DFT results

At the r2SCAN+rVV10 level, the reaction SiH3* + H* → SiH2* + H2(g) (elimination from an adsorbed fragment; the group's H leaves with the other site's H, and its Si atom bonds to that site) at an atom of a step's edge and a top atom bonded to it (Si-SiH3 and C-H) on otherwise H-terminated 4H-SiC(000-1) with bilayer steps (slab model with a 2.62 nm² lateral cell) shows a length of the new Si-C bond in the product of 1.89 Å.